Computed values

formula; symmetry; case; theory; result; expt.
Ba₂PF; R3̄m, rhombohedral; -; r2SCAN; "shear modulus 16 GPa; Young's modulus 41 GPa"; -
Rb2GeCl4; Pnma; (203) surface; r²SCAN+rVV10; surface energy 0.23 J/m2; -
TaZr₂HfRa₄O₁₂; P4/mmm, tetragonal; -; r2SCAN; volume 14.9 Å³/atom; -
ScIn3(PO4)4; P-4m2; -; r2SCAN; bulk modulus 164 GPa; -
Li2Pd2Be; Immm; -; r2SCAN; "density 5.50 g/cm³; energy above competing phases 82 meV/atom; cohesive energy 3.40 eV/atom; states at Fermi level 0.18 per eV per atom"; -
MnHfN; P21/m; neutral N vacancy; r2SCAN; change of the net moment by a vacancy 0.72 μB; -
HgSe (mercury(II) selenide); C2/c, monoclinic; -; r²SCAN+rVV10; formation energy -0.22 eV/atom; HgSe (α, F-43m): formation enthalpy = -58 kJ/mol (298 K, average of high-temperature measurements, third law vapour pressure)
Ga₂Pt₃Si₄; I4/mmm, tetragonal; -; r2SCAN; formation energy -0.54 eV/atom; -